Simulation summary

- C14H24CuN2O10S4 (P-1, no. 2): r²SCAN+rVV10 electron mass parallel to the b-axis 34 mₑ